We ran DFT-r2SCAN on AlAs3O9 in Cc and found that its elastic constant C44 is 38.6 GPa, its elastic constant C55 is 49.5 GPa, its elastic constant C66 is 59.0 GPa, its elastic constant C15 is -18.6 GPa, its elastic constant C25 is -2.9 GPa and its elastic constant C35 is 0.6 GPa. We ran DFT-r2SCAN on Ti3Nb in Pmmn and found that its elastic constant C11 is 194 GPa, its elastic constant C12 is 73.8 GPa, its elastic constant C13 is 110 GPa, its elastic constant C22 is 230 GPa, its elastic constant C23 is 72.2 GPa and its elastic constant C33 is 211 GPa.